Calculated properties

- ordered La2GaSn1.5Ge1.5 [C2, monoclinic]: BEEF-vdW (remark: doubtful: it includes the strain energy of another functional's geometry) ΔH_f -0.6 eV per atom
- AgAl3As2Te2 [P-4m2, tetragonal]: PBEsol+D3(BJ) (remark: doubtful) hole conductivity effective mass (directional harmonic mean) 0.582 m_e
- SrCaZn [P4/nmm, tetragonal]: HSEsol calculated energy gap 0.0 eV
- Ca2Mg3Pd2 [C2/m], +1% biaxial strain in the (001) plane: r2SCAN+rVV10 volume 23 Å^3/atom